First-principles data

Within PBEsol, the (110) surface of AgZn4 (space group I4/m) (13.0 Å film) is found to have a surface energy γ of 1.1 J/m^2.
Within r²SCAN, the CdPb₂SnTe₄ (11-20) surface (space group R3m) (6.7 Å slab) is found to have a surface energy γ of 0.4 J/m^2.
Within SevenNet-0 (machine-learned potential), the (101) surface of TaNb2Mo3 (space group P4/mmm) (9.1 Å film) is found to have a surface energy γ of 2.9 J/m^2.
the As₂In₄PSb (100) surface (space group I-42m) (9.2 Å slab) was studied in r²SCAN, where its surface energy γ equals 1.0 J/m^2.
the Ge₂STe₂ (100) surface (space group Cmc2₁) (5.8 Å slab) was studied in MACE-MPA-0 (machine-learned potential), where its surface energy γ equals 0.2 J/m^2.
the I₃K₂Rb (100) surface (space group Immm) (10.0 Å slab) was studied in HSE06, where its surface energy γ equals 0.2 J/m^2.
the Al₂AsBP₂ (100) surface (space group I-4m2) (5.5 Å slab) was studied in PBEsol, where its surface energy γ equals 1.0 J/m^2.
Within PET-MAD-S 1.6+D3(BJ) (machine-learned potential), the AuRbS₂Se (110) surface (space group C2/c) (10.9 Å slab) is found to have a surface energy γ of 0.3 J/m^2.